First-principles data

compound  symmetry  system  method  remark  result
CaS3  Aea2  -  HSE06 hybrid DFT  -  computed Eg (direct) 1.905 eV
ordered In0.5Ga0.5Se  #156  +4.5% shear deformation between [11-20] and [0001]  r²SCAN+D3(BJ)  -  lowest Γ-point phonon frequency excluding acoustic modes (imaginary reported as negative) 13.45 cm-1
Li3NbS3Te  #160  biaxially strained by -2% in the (0001) plane  r2SCAN meta-GGA  -  lowest Γ-point phonon frequency excluding acoustic modes (imaginary reported as negative) 61.62 cm-1; average ε∞ 3.414; orientationally averaged refractive index in the long-wavelength limit 1.848; optical birefringence (extraordinary minus ordinary) 0.110
ordered Cd0.2Zn0.8S0.4Te0.6  #160  biaxially strained by -0.8% in the (10-10) plane  Stillinger-Weber (force field)  without LO-TO splitting  highest Γ-point phonon frequency 420 cm-1